First-principles data

At the DFT-r2SCAN level, the nickel germanide Ni3Ge (space group P63/mmc) (uniaxial strain ∥ [1-100]: -2.4%) shows a minimum optical phonon frequency ω_min at the Γ point (imaginary modes negative) of 52.87 cm^-1.

At the DFT-r2SCAN level, the hafnium tin oxide HfSn2O6 (space group P-31m) (remark: without LO-TO splitting) shows a highest optical phonon frequency at Γ of 725 cm^-1.

At the DFT-HSE06 level, intermetallic BaPd2Ag4 (space group I4/mmm) shows a bulk elastic modulus of 73 GPa.

At the DFT-HSE06 level, the tantalum nickel silicide TaNiSi4 (space group R-3m) (remark: doubtful: it includes the strain energy of another functional's geometry) shows an E_form of -0.21 eV atom⁻¹.

At the DFT-r2SCAN level, intermetallic AgAl4 (space group R-3m) (uniaxial strain ∥ [11-20]: -2%) shows a minimum optical phonon frequency ω_min at the Γ point (imaginary modes negative) of 71.97 cm^-1.

At the DFT-HSE06 level, the barium zirconium oxide Ba4Zr3O10 (space group I4/mmm) shows an E_form of -3.33 eV atom⁻¹.

According to DFT-r2SCAN, MgLi2GeSe2S2 (space group C2) has a V/N of 22.6 Å³/atom.

At the MVS level, intermetallic PdAu2Sn4 (space group R-3m) (uniaxial strain ∥ [0001]: +1%) shows a density of states N(E) averaged over approximately EF ± 0.2 eV of 0.375 states/eV per atom.

At the MACE-MPA-0 (machine-learned potential) level, Zn5S2Se2Te (space group R3m) (remark: without LO-TO splitting) shows a highest optical phonon frequency at Γ of 306 cm^-1.

According to HISS, Ti5Si (space group Cmmm) has a V/N of 16.0 Å³/atom.

At the vdW-DF-cx level, the barium rhodium boride BaRh2B2 (space group I4/mmm) shows an E_form of -0.49 eV atom⁻¹.

At the optPBE-vdW level, intermetallic HfRh2Cu (space group P4/mmm) (remark: without LO-TO splitting) shows a highest optical phonon frequency at Γ of 206 cm^-1.

According to DFT-r2SCAN, the yttrium copper phosphide YCuP2 (space group I-4m2) has a ρ_calc of 5.069 g/cm3, an average nearest-neighbour interatomic distance of 2.429 Å, an a-axis lattice constant of 3.873 Å, a lattice parameter c of 9.363 Å and a Cu-site bond length averaged over the 4 nearest neighbours of 2.291 Å.

According to DFT-HSE06, the magnesium palladium antimonide Mg2Pd3Sb (space group C2/m) has a calculated energy gap of 0.00 eV.

At the DFT (LDA) level, H2HgNCl (space group Pmma) (-1% uniaxial strain along [010]) shows a V/N of 13.8 Å³/atom.

According to PET-MAD-S 1.6 (machine-learned potential), InBN2 (space group P-4m2) (biaxially strained by +1.5% in the (110) plane) has an energy relative to the unstrained structure of 4.870 meV per atom and an average in-plane stress (σxx + σyy)/2 (tensile > 0) of 5.175 GPa.